DFT-r2SCAN gives tetragonal Pd4YAs2 (P4_2/mnm) a volume per atom of 17.1 Å³/atom.
DFT-r2SCAN predicts that tetragonal ZrHf4C4 (I4/m) has a volume per atom of 14.0 Å³/atom.
r2SCAN+rVV10 predicts that tetragonal Al4CdSb4S (I-4) has a volume per atom of 27.8 Å³/atom.
DFT-HSE06 gives orthorhombic BiAgBaSe3 (Cmcm) a volume per atom of 28.0 Å³/atom.